formula	system	method	remark	shortest bond between an Mo atom of the adsorbate and an Mo atom of the surface [Å]	nearest surface Mo distance from adsorbate Cl [Å]	nearest surface Mo distance from adsorbate O [Å]	longest molybdenum-chlorine bond length in the adsorbate [Å]	Mo–O bond length in the adsorbate [Å]
MoOCl<sub>4</sub> on Mo(321) with 10.8 preadsorbed O atoms per nm²	supercell area of 1.11 nm²	rev-vdW-DF2	the layer rearranges into a higher form than its reference, and a lower one may exist; it may split as it lands	2.68	2.45	2.04	2.54	2.36